Calculated properties

formula, symmetry, method, remark, ΔE_f [eV atom⁻¹]
Zr3N, No. 182, BEEF-vdW, -, -0.90
Mo2SiGe3, No. 5, SCAN, doubtful: it includes the strain energy of another functional's geometry, -0.11
Al4CdN4Te, No. 160, HSE06, -, -1.02
BaLaTi2O6, P4/mmm, MACE-MPA-0 (machine-learned potential), -, -3.34
Al2Se2Te, No. 71, PBEsol, -, -0.56
W2PbSnS8, No. 1, vdW-DF-C09, -, -0.53
Ag2Zr2Ca, No. 139, PET-OMAD-S (machine-learned potential), -, 0.06
AlRhBr6, No. 5, r2SCAN+D3(BJ), -, -1.13
Tl2ZnSe4, No. 121, PET-MAD-S 1.6 (machine-learned potential), -, -0.44
BeCd4Te5, No. 44, PBEsol, -, -0.35
InKGe, No. 187, PBEsol, -, -0.13
ScHfRh2, Fm-3m, mBEEF, -, -1.04
Ga5Al3TeSe7, P3m1, PET-OMat-S+D3(BJ) (machine-learned potential), -, -0.55
TaLaBa2O6, No. 12, SCAN, doubtful: it includes the strain energy of another functional's geometry, -3.45
Ga2AlInSc2N6, No. 6, SevenNet-l3i5 (machine-learned potential), -, -0.76
Bi3Sn2Hg2As, No. 5, rSCAN, doubtful: it includes the strain energy of another functional's geometry, 0.07
InAl3P3As, P3m1, LAK, -, -0.61
GaAt3, No. 12, HSE06+D3(BJ), -, -0.58
Zn7S4TeSe2, No. 8, r2SCAN+SOC, doubtful: it includes the strain energy of another functional's geometry, -0.86
Y3N2, No. 164, LDA, -, -1.69
BiNaSTe, No. 160, PBEsol, -, -0.64
GaB2NP2, No. 156, AM05, -, -0.52
ZnMg3Te4, No. 215, r2SCAN, -, -0.92
AlPGeS, No. 156, r2SCAN+D3(BJ), -, -0.56